Simulation summary

Within rev-vdW-DF2, O atom transfer from adsorbed MoO2Br to the Si-terminated Mo3Si(110) surface, leaving MoOBr* is found to have a transition-state Mo–O bond length for the bond being broken of 2.67 Å, a transition-state imaginary-mode wavenumber with immobile slab atoms, sign dropped of 207 1/cm, a total net Bader charge of the adsorbed species in the TS geometry of -2.08 e and a zero-point energy correction to the forward activation energy of -0.02 eV. Within RPA@PBEsol//r²SCAN+rVV10, AlMe3 adsorbed on α-cristobalite SiO2(101) with 4.9 F per nm² (coverage 0.61 per nm², intact) (remark: not checked against measurements; counts from the monomer, though the vapour can be largely dimers) is found to have an adsorbate binding energy Eb (more negative = stronger binding) of -0.34 eV. Within transition-state theory on ωB97M-V//r²SCAN+rVV10, the reaction C6H5S* + H* → PhSH at a full inhibitor layer of benzenethiol (bound by PhSH + OH* → C6H5S* + H2O; 2.7 per nm²) on amorphous Al2O3 with 7.2 OH per nm² (1.11 nm² cell) (remark: r2SCAN+rVV10 missed its lab check on layers' densities and losses; one patch of a glass that a learned potential made; other bonds change too; the loss may only thin the layer; the reference surface relaxed to a lower form; the slab has a lower form) is found to have a log10(net TOF / s⁻¹) at 150 °C, without competing reactions of 8.3, a log10(net TOF / s⁻¹) at 250 °C, without competing reactions of 9.8, a log10(net TOF / s⁻¹) at 350 °C, without competing reactions of 10.5 and a log10(net TOF / s⁻¹) at 450 °C, without competing reactions of 10.9. Within LC-ωPBE-D3(BJ)/SMD//B3LYP-D4, the rupture of the Si–N linkage of Si(NHSiH3)2(OH)-NHSiH3, a molecular model of silicon nitride, by HF together with HCl in aqueous medium (3 additional explicit water molecules, 1 M preassociated etchant, associative pathway) (remark: this method missed its lab check) is found to have a free energy of the pre-reaction complex with respect to the isolated reactants at 25 °C of -1.4 kJ mol⁻¹, a free energy of TS1 with respect to the isolated reactants at 25 °C (Si–F formation with 2 H transfers) of 30.9 kJ mol⁻¹, a G_rel of the 1st intermediate (adduct, T = 25 °C, referenced to separated reactants) of -9.5 kJ mol⁻¹, a relative Gibbs energy of the adduct INT2 (25 °C, separated reactants as zero) of -32.9 kJ mol⁻¹, a G_rel of the 3rd TS (Si-N bond-breaking step, T = 25 °C, zero at isolated reactants) of -22.4 kJ mol⁻¹ and a product-complex free energy at 25 °C, referenced to the free reactants of -58.9 kJ mol⁻¹. Within PBEsol, P42/nmc tetragonal ZrO2, Fe on 18.8% of cation sites, compensating O vacancies on 4.69% of O sites (cell and ions relaxed to zero stress, single Zr26Fe6O61 SQS cell) (remark: not checked against measurements; the tetragonal cell is distorted, and is tetragonal only on average; an electronic state is unsure) is found to have a min(apc, bpc, cpc) of 5.043 Å, a second-longest pseudocubic lattice parameter of 5.065 Å and a length of the longest pseudocubic cell edge of 5.132 Å. Within r2SCAN, interstitial O next to a C dopant on a N site (O_i–C_N) in beta-Si3N4 (N site (3 × Si, 1.73–1.74 Å), q = -1) (remark: such values missed their lab check; the frozen core may make Si's shifts 10 to 20% too large) is found to have an initial-state Si 2p core-level binding energy shift relative to the pristine crystal, averaged over 2 atoms at 2.1 Å from the defect center (lower value of 2 inequivalent site types at that distance) of -1.09 eV, an initial-state Si 2p core-level binding energy shift relative to the pristine crystal for an atom 2.1 Å from the defect center (higher value of 2 inequivalent site types at that distance) of -0.76 eV, an initial-state Si 2p core-level shift ΔEB with respect to the perfect crystal for the atom at 2.2 Å from the defect centre of -0.51 eV and an initial-state Si 2p core-level shift ΔEB with respect to the perfect crystal for the atom at 3.9 Å from the defect centre of -0.66 eV. V_O defect in the interface region of a-Al2O3 on a-InGaZn4O7 (d = 0.2 Å from interface 2 into a-InGaZn4O7, first shell 1 Al / 1 In / 1 Zn) was studied in HSE06 (remark: one site in one model; the glass itself may hold the carrier; a lower structure may be missing; this method missed its lab check; includes rebonding), where its configuration-coordinate difference ΔQ between the +2 and 0 charge states equals 17.6 amu^½ Å. An In atom (bonded to 4 O; 3.43 Å from the defect) at interstitial H (charge +1; as a hydroxyl; nearest metals In at 2.6 Å, In at 2.7 Å, In at 2.9 Å, In at 3.0 Å and In at 3.2 Å) in a-InZnO (In:Zn = 5:1) was studied in r2SCAN (remark: such values missed their lab check, which had only other elements; a learned potential made the glass), where its ¹¹⁵In NMR quadrupolar coupling parameter C_Q equals -166 MHz and its ηQ equals 0.54.